Computed values

We ran rSCAN on the (0001) surface of hcp Mg (P63/mmc) (12.8 Å film) (remark: doubtful: it includes the strain energy of another functional's geometry) and found that its surface energy is 0.54 J/m². Experimentally, Mg (P63/mmc) has a mean surface energy of 0.79 J/m².